Calculated properties

Formula  Space group  Functional  ħω_p [eV]  √⟨v_F²⟩ [×10⁵ m/s]  Interconnect figure of merit ρλ [×10⁻¹⁶ Ω m²]  Minimum plasma frequency [eV]  Largest principal value of ωp [eV]  Resistivity scaling figure of merit ρλ for the best axis [×10⁻¹⁶ Ω m²]
YPd4Al8  I4/mmm  r2SCAN  4.65  7.30  17.8  4.36  4.79  17.5
CuRuLa  Imma  r2SCAN  3.88  3.90  13.4  2.88  5.04  8.43